DFT results

* ZnTa4GeC2 [P-6m2]: rSCAN enthalpy of formation -0.51 eV atom⁻¹
* MgPt2Al [P4/mmm]: DFT-HSE06 compression modulus 158 GPa
* Zn3BeSeTe3 [Cm]: DFT-r2SCAN (remark: without LO-TO splitting) top zone-centre optical mode 434 cm^-1
* InGaSe2I2 [Cm], +0.75% biaxial strain in the (010) plane: PET-OMat-S+D3(BJ) (machine-learned potential) lowest zone-centre optic mode frequency (negative when imaginary) 24.08 cm^-1
* Y3ScO [Pm-3m]: DFT-r2SCAN density of states within about 0.4 eV of the Fermi energy 1.156 states/eV per atom
* Hf2MoPd [P4/mmm]: rev-vdW-DF2 atomic volume 17.9 A^3/atom
* AuPd4 [Immm], (010) plane strained biaxially by +1.5%: vdW-DF3-opt1 density of states within about 0.2 eV of the Fermi energy 1.809 states/eV per atom
* WTaS2Se2 [P3m1]: rVV10 lowest zone-centre optic mode frequency (negative when imaginary) 19.16 cm^-1
* SnPb5Te6 [C2/m], (100) plane strained biaxially by +2.25%: PET-MAD-S 1.6 (machine-learned potential) lowest zone-centre optic mode frequency (negative when imaginary) -31.34 cm^-1
* As5P3 [P1]: HSEsol theoretical energy band gap 0.25 eV
* Sc2Ti4O11 [C2/m]: DFT-PBEsol static dielectric constant κ 31.3
* Ga5AsSb4 [Imm2]: DFT-r2SCAN (remark: without LO-TO splitting) top zone-centre optical mode 248 cm^-1
* A15 AuV3, (001) plane strained biaxially by +2.4%: DFT-PBEsol energy difference ΔE with respect to the unstrained lattice 19.53 meV per atom, ⟨σ∥⟩ (tension positive) 9.067 GPa
* AlTiRu [I4mm], shear strain of +6.75% between the [110] and [001] directions: DFT-PBEsol magnetic moment 0.00 Bohr magnetons per atom
* Ni4PdPt [F-43m]: vdW-DF-cx atomic volume 12.0 A^3/atom
* Zn2CdO3 [Imm2]: PET-MAD-S 1.6+D3(BJ) (machine-learned potential) mean phonon thermal conductivity κph at a temperature of 300 K 16.54 W/m·K, mean phonon thermal conductivity κph at 300 K, excluding phonon-isotope scattering 17.43 W/m·K
* MgKTeI [P3m1]: mBEEF enthalpy of formation -1.32 eV atom⁻¹
* AlTaTi2 [Fm-3m]: DFT-PBEsol electron-phonon resistivity at 300 K 39.6 μΩ cm
* ReB [Pnma]: SevenNet-0 (machine-learned potential) lowest zone-centre optic mode frequency (negative when imaginary) 49.83 cm^-1
* Ca2Pd3Si [R-3m], -1% biaxial strain in the (11-20) plane: DFT-r2SCAN lattice strain Δd/d0 of the (11-20) planes 0.757 %
* Sb4S5 [P2_1]: rVV10 compression modulus 15 GPa
* CdNaTlO2 [C2/m]: MACE-MPA-0 (machine-learned potential) (remark: doubtful: the cell is unstable against strain in DFT) G_VRH 9.96 GPa, E_Hill 26.71 GPa, Poisson's ratio (Voigt–Reuss–Hill average) 0.340, longitudinal wave velocity of the polycrystalline aggregate 2.516 km s⁻¹, transverse wave speed cT in a polycrystalline solid 1.238 km s⁻¹, elastic-constant Debye temperature TD 155.1 K
* rhombohedral FeBiO3: DSH theoretical energy band gap 4.01 eV
* SrPbTi2SnO8 [Cm]: HSE06+BSE EB of the lowest-lying direct exciton 0.628 eV, energy of the lowest optically active exciton 3.132 eV, n(589 nm) with excitonic effects 2.270